{"formula": "hexagonal Fe5Si3", "sg": "P63/mcm, no. 193", "xc": "PBE", "maximum local moment m_max [μ_B]": 1.81, "net magnetization [T]": 0.98, "magnitude of the spin polarisation of the Fermi-level density of states [%]": 37, "magnetic energy difference ΔE = E_other − EFM (lowest-energy other order) [meV per magnetic atom]": 2, "experimental value": "ordered moment 1.05 μB (Mn5Si3 type, for Fe, one of two inequivalent Fe sites), saturation magnetisation 0.75 T"}
{"formula": "cubic TaTc", "sg": "Pm-3m, no. 221", "xc": "r2SCAN", "shear modulus of elasticity [GPa]": 142, "Young's modulus (Y) [GPa]": 364}
{"formula": "EuBiGeO6", "sg": "P312", "xc": "r²SCAN+rVV10", "crystallographic density Dx [g cm⁻³]": 7.48, "decomposition energy ΔEd (compound minus competing phases) [meV per atom]": 67, "cohesive energy per atom [eV per atom]": 4.82}
{"formula": "hexagonal NaBaSb", "sg": "P-62m, no. 189", "xc": "r²SCAN, harmonic", "lowest zone-centre optical mode frequency calculated with r2SCAN (negative if imaginary) [1/cm]": 65, "highest Γ-point phonon frequency without LO-TO splitting (r2SCAN) [1/cm]": 174, "lowest wavenumber of the cell-doubling phonons calculated with r2SCAN (negative if imaginary) [1/cm]": 35, "r²SCAN minimum phonon frequency (negative if imaginary, otherwise set to 0) [1/cm]": 0, "maximum phonon frequency (r2SCAN) [1/cm]": 177, "average phonon frequency (r2SCAN) [1/cm]": 101}
{"formula": "rhombohedral NbMo2Te5I", "sg": "R3m, no. 160", "case": "gap: HSE06, wavelength: 589, thickness: 500", "xc": "an independent-particle absorption spectrum (r²SCAN+rVV10, shifted to HSE06's gap)", "computed energy of the absorption threshold above the fundamental gap [eV]": 0.77, "refractive index at a wavelength of 589 nm": 4.96, "double refraction for 589 nm light": 1.559}
{"formula": "tetragonal chromium thiochloride", "sg": "I41md, no. 109", "xc": "r²SCAN+rVV10", "atomic volume [Å³ per atom]": 20}
{"formula": "K2LiScF6", "sg": "Fm-3m", "xc": "PBE", "E_f [eV per atom]": -3.3}
{"formula": "tetragonal Na3PS4", "sg": "P-421c", "xc": "r²SCAN+rVV10", "bulk modulus B [GPa]": 29}
{"formula": "LiNiN", "sg": "P-6m2", "xc": "PBE", "E_f [eV per atom]": -0.1}
{"formula": "orthorhombic TcSiB", "sg": "Pnma, no. 62", "xc": "r2SCAN", "atomic volume [Å³ per atom]": 11}
{"formula": "hexagonal SrBeSiO4", "sg": "P63, no. 173", "xc": "r2SCAN", "crystallographic density Dx [g cm⁻³]": 3.72, "decomposition energy ΔEd (compound minus competing phases) [meV per atom]": 2, "cohesive energy per atom [eV per atom]": 6.27}
{"formula": "tetragonal GdBiThO2", "sg": "I4mm, no. 107", "xc": "r2SCAN", "maximum local moment m_max [μ_B]": 6.88, "net magnetization [T]": 0.00, "magnetic energy difference ΔE = E_other − EFM (lowest-energy other order) [meV per magnetic atom]": -4}
{"formula": "monoclinic Li2Fe2MoO5", "sg": "Cm, no. 8", "xc": "r²SCAN+U", "crystallographic density Dx [g cm⁻³]": 5.12, "decomposition energy ΔEd (compound minus competing phases) [meV per atom]": 58, "DOS at EF [per eV per atom]": 0.23}
{"formula": "monoclinic LiNiSi2O6", "sg": "C2/c, no. 15", "xc": "r²SCAN+U", "computed Eg^dir [eV]": 0.42}
{"formula": "trigonal KLi2WO3F3", "sg": "P3, no. 143", "xc": "r²SCAN+rVV10", "E_f [eV per atom]": -2.8}
{"formula": "triclinic Ba3VO3(BO3)", "sg": "P-1, no. 2", "xc": "r²SCAN+U", "computed VBM–CBM gap [eV]": 1.3}